Calculated properties

single silver atom on the (211) face of molybdenum
functional: r2SCAN+rVV10
remark: the slab's magnetism may be an artefact
minimum adatom–Mo distance in the ground-state adsorption geometry: 2.72 Å
elevation above the unadsorbed surface's outermost atom at the energetically lowest site: 1.48 Å
Bader charge at the preferred adsorption site: -0.35 e
absolute Hirshfeld spin moment of the adatom at its most stable site: 0.01 μB